Computed values

[HSE06] monoclinic AlB5P5As [No. 6], point defect v(P)^{0} (site 3 of 5), 24-atom cell, from the pure elements (remark: doubtful: it includes the strain energy of another functional's geometry): formation energy = 4.49 eV
[r2SCAN] orthorhombic AlZnLa [No. 44], point defect v(La)^{0} (site 1 of 2), 24-atom cell, from the pure elements: formation energy = 2.65 eV